Simulation summary

At the HSE06 hybrid DFT level, a nearest-neighbor Hᵢ–Li(Ga) pair in beta-gallium oxide [C2/m, monoclinic] (charge 0, spin 1/2, on the Ga site with 4 O at a mean 1.84 Å, about C1 symmetry, nucleus: Ga with 6 O at 1.92 to 2.08 Å, 2.0 Å from the atom with the most spin) (remark: the isotropic part lacks core polarization) shows a gallium-69 contact hyperfine constant of -56.8 MHz and a b(⁶⁹Ga) (axial hf term, A∥ = a + 2b) of -0.38 MHz.
According to HSE06 hybrid DFT, Cd on Ga's site next to Fe on Ga's site in wurtzite GaN [P63mc] (charge 0, spin 2, about C1 symmetry, nucleus: Ga with 4 N at 1.93 to 1.99 Å, 3.17 Å from the atom with the most spin) (remark: the isotropic part lacks core polarization) has a gallium-69 contact hyperfine constant of 12.4 MHz and a b(⁶⁹Ga) (axial hf term, A∥ = a + 2b) of 0.39 MHz.